First-principles data

ScF3(100) at its fivefold site, reaction Sc* + F* + CH3SH(g) → Sc(SCH3)* + HF(g) at a top Sc atom (originally bonded to 5 F), 1.62 nm² cell; r2SCAN+rVV10 (remark: not checked against measurements; includes a rearrangement of the surface); ΔE of ligand uptake 0.55 eV